Computed values

[DFT-HSE06] B-tantalum pentoxide, substitutional Gd on the Ta site: nearest-neighbour Gd–O distance, charge state 0 = 2.11 angstrom, Gd off-site displacement, q = 0 = 0.40 angstrom, nearest-neighbour Gd–O distance, charge state -2 = 2.13 angstrom, Gd off-site displacement, q = -2 = 0.14 angstrom